Computed values

Within PBEsol ΔSCF on r2SCAN+rVV10 geometries, a surface Co atom (bonded to 9 Co; level with the surface's top heavy atom; one of 16 alike) of bare Co(0001) (remark: about the mean of a spin-split line) is found to have a Co 2p3/2 CLS relative to the substrate component of -0.18 eV.
A surface Co atom (bonded to H and 7 Si, and to C of the adsorbate; 0.4 Å below the adsorbate-free surface's top heavy atom) beside intact adsorbed MgCp2 on clean CoSi2(111) with the surface stacking sequence Si/Co/Si (coverage 0.91 per nm²) was studied in r2SCAN ΔSCF on r2SCAN+rVV10 geometries (remark: its lab check passed, but had no case like this; partly dissociated, with a bond stretched by over 18%), where its Co 2p3/2 CLS relative to the substrate component equals -0.10 eV, its initial-state Co 2p3/2 chemical shift referenced to the substrate signal equals 0.07 eV and its final-state (screening) contribution to the Co 2p3/2 binding energy shift from the substrate line equals -0.17 eV.